formula & symmetry & system & theory & density of states within about 0.2 eV of the Fermi level [states/eV per atom] \\
\hline
TiPtNi2Si4 & Pm & on the lattice of ZrPtNi2Si4 & TPSS & 0.410 \\
TiHfGe2Si2 & C2 & - & PBEsol & 0.344 \\